Calculated properties

Q: What does r²SCAN+U give for Mn2BeF6 (space group Pnma)?
A: The net moment is 0.00 μB/atom.

Q: What does r²SCAN+rVV10 give for CuAg2PO4 (space group P21/c) (remark: the magnetic order is undecided)?
A: The net moment is 0.11 μB/atom.

Q: What does r²SCAN+U+rVV10 give for VSnMnO6 (space group P-31c) (remark: the magnetic order is undecided)?
A: The net moment is 0.44 μB/atom.

Q: What does r²SCAN give for Mn6Ti3ZrSi2 (space group P3m1) (remark: the magnetic order is undecided)?
A: The net moment is 0.20 μB/atom.

Task: estimate the HSEsol result for InKFr2Cl6 (space group Fm-3m).
Answer: net moment 0.00 μB/atom

Task: estimate the r²SCAN result for RhMnP (space group P-62m).
Answer: net moment 0.00 μB/atom
Experiment gives it a saturation moment per atom of 1 μB (Fe2P type).

Task: estimate the r²SCAN+rVV10 result for PdOsS3 (space group P-1).
Answer: net moment 0.00 μB/atom

Task: estimate the r²SCAN result for Al8Fe7 (space group P4/mmm).
Answer: net moment 0.10 μB/atom

Task: estimate the r²SCAN+U result for Ir2CoNiO6 (space group P-1).
Answer: net moment 0.00 μB/atom

Q: What does r²SCAN give for Zn3Os (space group P63/mmc)?
A: The net moment is 0.00 μB/atom.

Q: What does r²SCAN give for Ni2MgH3 (space group I4/mmm)?
A: The net moment is 0.00 μB/atom.

Q: What does r²SCAN give for AlHfC (space group P-3)?
A: The net moment is 0.00 μB/atom.

Task: estimate the r²SCAN+rVV10 result for CrAs (space group Fm-3m).
Answer: net moment 1.51 μB/atom
Experimentally, CrAs (zincblende, F-43m) has a saturation moment per atom of 1.5 μB (film, 300 K, epitaxial on GaAs(001), field in plane, SQUID magnetometry).

Task: estimate the r²SCAN result for Fe6Cd4Te13 (space group I-43m).
Answer: net moment 0.00 μB/atom

Task: estimate the r²SCAN result for CrMo3 (space group Pm-3n).
Answer: net moment 0.00 μB/atom

Task: estimate the r²SCAN result for Pt4Ge (space group Cmmm).
Answer: net moment 0.00 μB/atom